DFT results

## La-Y-Ir compound La3YIr8 (space group R3m, No. 160)
r2SCAN results
formation energy from the elements: -0.79 eV/atom

## La2Pd4Ge3Bi (space group P-4m2, No. 115)
r2SCAN results
dNN(Pd–Ge): 2.46 Å
dNN(Pd–Bi): 2.73 Å
dNN(La–Pd): 3.33 Å